compound; case; method; remark; total electron-impact ionization cross section at 200 eV [Å²]; total electron-impact ionization cross section at 500 eV [Å²]; total electron-impact ionization cross section at 1000 eV [Å²]
gaseous C2F5COF; name: pentafluoropropionyl fluoride; binary-encounter-Bethe (BEB) theory on G0W0 levels//ωB97X-D3(BJ); not checked against measurements; 11.4; 7.62; 4.88